Simulation summary

Task: estimate the DFT (r2SCAN) result for Pd2Te2Y7 in Imm2.
Answer: resistivity times mean free path along worst axis 97.2 ×10⁻¹⁶ Ω m² and spin polarisation of current 20 %

Q: What does DFT (r2SCAN) give for B6Gd2Ru in Pbam?
A: The resistivity times mean free path along worst axis is 125 ×10⁻¹⁶ Ω m² and the spin polarisation of current is 49 %.

Task: estimate the DFT (r2SCAN) result for La5N8Zr3 in R-3m.
Answer: resistivity times mean free path along worst axis 18.3 ×10⁻¹⁶ Ω m²

Task: estimate the DFT (r2SCAN) result for Sr4Ag3In in Pmm2.
Answer: resistivity times mean free path along worst axis 36.7 ×10⁻¹⁶ Ω m²

Q: What does DFT (r2SCAN) give for C3Sb3Ta2Ti4 in C2/c?
A: The resistivity times mean free path along worst axis is 20.0 ×10⁻¹⁶ Ω m².

Q: What does DFT (r2SCAN) give for Y2Pt2Au in P4/mbm?
A: The resistivity times mean free path along worst axis is 17.3 ×10⁻¹⁶ Ω m².

Task: estimate the DFT (r2SCAN) result for Ba4Mg3Zn in P4/mmm.
Answer: resistivity times mean free path along worst axis 25.0 ×10⁻¹⁶ Ω m²

Q: What does r²SCAN+rVV10 give for SrScAs in I4/mmm?
A: The resistivity times mean free path along worst axis is 155 ×10⁻¹⁶ Ω m² and the spin polarisation of current is 40 %.

Q: What does DFT (r2SCAN) give for Mn3Rh3Se8 in R-3m?
A: The resistivity times mean free path along worst axis is 87.2 ×10⁻¹⁶ Ω m² and the spin polarisation of current is 100 %.

Q: What does DFT (r2SCAN) give for CuP4 in P2_1/c?
A: The resistivity times mean free path along worst axis is 28.4 ×10⁻¹⁶ Ω m².

Q: What does DFT (r2SCAN) give for Pt3Ag2 in Cm?
A: The resistivity times mean free path along worst axis is 20.0 ×10⁻¹⁶ Ω m².

Q: What does DFT (r2SCAN) give for CaIr2Zn3 in P6/mmm?
A: The resistivity times mean free path along worst axis is 34.1 ×10⁻¹⁶ Ω m².

Task: estimate the DFT (r2SCAN) result for HfSe in P63/mmc.
Answer: resistivity times mean free path along worst axis 29.3 ×10⁻¹⁶ Ω m²

Q: What does DFT (r2SCAN) give for Zr7N8 in P-1?
A: The resistivity times mean free path along worst axis is 22.8 ×10⁻¹⁶ Ω m².

Q: What does DFT (r2SCAN) give for La2Cu3AuGa4 in P-4m2?
A: The resistivity times mean free path along worst axis is 16.4 ×10⁻¹⁶ Ω m².

Q: What does DFT (r2SCAN) give for Au5Ca2Ge2 in P4/mmm?
A: The resistivity times mean free path along worst axis is 17.8 ×10⁻¹⁶ Ω m².

Task: estimate the DFT (r2SCAN) result for Ir2W in Cmcm.
Answer: resistivity times mean free path along worst axis 12.0 ×10⁻¹⁶ Ω m²

Task: estimate the DFT (r2SCAN) result for Pd8Ga2Te in Immm.
Answer: resistivity times mean free path along worst axis 17.9 ×10⁻¹⁶ Ω m²

Q: What does DFT (r2SCAN) give for GaMg3Pd in Pmmn?
A: The resistivity times mean free path along worst axis is 14.0 ×10⁻¹⁶ Ω m².

Task: estimate the DFT (r2SCAN) result for MgPd6Y5 in Immm.
Answer: resistivity times mean free path along worst axis 17.4 ×10⁻¹⁶ Ω m²

Q: What does DFT (r2SCAN) give for Ge2ZnZr in P4/nmm?
A: The resistivity times mean free path along worst axis is 105 ×10⁻¹⁶ Ω m².

Task: estimate the DFT (r2SCAN) result for CoErSi in Pnma.
Answer: resistivity times mean free path along worst axis 34.0 ×10⁻¹⁶ Ω m²

Q: What does DFT (r2SCAN) give for CaCo2B2 in Fddd?
A: The resistivity times mean free path along worst axis is 65.3 ×10⁻¹⁶ Ω m².

Task: estimate the DFT (r2SCAN) result for V2Rh2Au in P4/mbm.
Answer: resistivity times mean free path along worst axis 28.1 ×10⁻¹⁶ Ω m²

Q: What does DFT (r2SCAN) give for MgSc14Zr in Amm2?
A: The resistivity times mean free path along worst axis is 70.6 ×10⁻¹⁶ Ω m² and the spin polarisation of current is 30 %.

Task: estimate the DFT (r2SCAN) result for As4Pd7Y3 in C2/m.
Answer: resistivity times mean free path along worst axis 37.7 ×10⁻¹⁶ Ω m²

Task: estimate the DFT (r2SCAN) result for AlGaPt2Ti2 in P-6m2.
Answer: resistivity times mean free path along worst axis 21.2 ×10⁻¹⁶ Ω m²

Q: What does DFT (r2SCAN) give for MgPt7Ge2 in I4/mmm?
A: The resistivity times mean free path along worst axis is 17.3 ×10⁻¹⁶ Ω m².

Task: estimate the DFT (r2SCAN) result for Co4Ga5Ni in P4/mmm.
Answer: resistivity times mean free path along worst axis 15.3 ×10⁻¹⁶ Ω m²

Task: estimate the DFT (r2SCAN) result for CaY3Pt4 in I4/mmm.
Answer: resistivity times mean free path along worst axis 11.1 ×10⁻¹⁶ Ω m²

Task: estimate the DFT (r2SCAN) result for AsCaGeNi2 in I4mm.
Answer: resistivity times mean free path along worst axis 11.9 ×10⁻¹⁶ Ω m²

Task: estimate the DFT (r2SCAN) result for C2WY2 in P4_2/mnm.
Answer: resistivity times mean free path along worst axis 35.4 ×10⁻¹⁶ Ω m²